Q: What does PBEsol give for tungsten substituting for iron (W(Fe)) in epsilon-FeSi (P2_13, cubic) (1 in every 16 substituted) (remark: doubtful: the moment doesn't fit the electron count, so bands are partly filled on this k-mesh)?
A: The computed electronic gap between occupied and empty levels is 0.000 eV.